Calculations on a free-standing (11-20) nanofilm (thickness 0.73 nm) of C1 W1 (No. 187) (conduction along [0001] at 300 K, 5 atomic planes thick) with PBEsol on rescaled r2SCAN geometries (remark: not checked against measurements; functionals differ widely on its moments) yield a ballistic-limit G/W of 5.68 G₀/nm, a G<sub>ballistic</sub>/A of 0.606 ×10¹⁵ S/m², a Sharvin conductance per unit area relative to the bulk value of 2.47 and a conductivity ratio σ/σ<sub>bulk</sub> assuming equal, constant relaxation times of 1.81.

Calculations on a free-standing (001) nanofilm (thickness 0.78 nm) of Mo1 Si2 (No. 139) (slab of 6 atomic planes cleaved to leave Si 1.29 Å above the underlying Mo plane on each face, conduction along [010] at 300 K) with PBEsol on rescaled r2SCAN geometries (remark: not checked against measurements; very sensitive to the Fermi level) yield a ballistic-limit G/W of 4.19 G₀/nm, a G<sub>ballistic</sub>/A of 0.416 ×10¹⁵ S/m², a Sharvin conductance per unit area relative to the bulk value of 3.53 and a conductivity ratio σ/σ<sub>bulk</sub> assuming equal, constant relaxation times of 2.62.